Crystal & Symmetry & Case & Functional & Remark & ¹³C Fermi contact term a [MHz] & ¹³C anisotropic hyperfine parameter b (A∥ = a + 2b) [MHz] & Voronoi atomic spin population ρ [electrons] \\
\hline
4H-SiC & P63mc & interstitial Rh, 4H polytype, charge +1, spin 1, about C3v symmetry, nucleus: C with 4 Si at 1.87 to 1.99 Å and 1 Rh at 2.32 Å, 2.32 Å from the atom with the most spin, mean of 3 alike & PBEsol on HSE06 geometries & the ground state is unsure & 20.8 & 4.57 & 0.093 \\
cubic diamond (C) & - & substitutional Be next to substitutional Be (Be$_{C}$–Be$_{C}$), charge 0, spin 1, about C3v symmetry, nucleus: C with 4 C at 1.54 to 1.55 Å, 2.46 Å from the atom with the most spin, mean of 3 alike & DD-PBE0 on HSE06 geometries & - & 5.42 & 1.70 & 0.023 \\